Calculated properties

Formula & Space group & Case & Method & Remark & Eb of the most stable configuration found (Eb > 0 for attraction) [eV] \\
\hline
cubic Al & Fm3̄m & Ru on one Al site paired with F displaced from the center of a second, vacant Al site, supercell with 108 lattice sites & RPBE on rescaled r2SCAN geometries & the same calculation in r2SCAN missed its lab check on indium's pairs in Cu and Ag; takes r2SCAN's k-mesh correction, which is too large for this functional; may include binding to the vacancy beside F; may not be converged with the k-mesh & 0.186 \\